ordered Mg0.4375Hg0.0625Zn0.5SiAs2 (space group I-4), gap: own, wavelength: 589, thickness: 500
functional: r2SCAN with independent particles and r2SCANh's gap
polarization anisotropy of the absorption onset: 0.16 eV
α(589 nm): 0.61 per μm
photovoltaic efficiency limit for an absorber thickness of 500 nm: 17.5 %
IPA optical dielectric constant: 9.56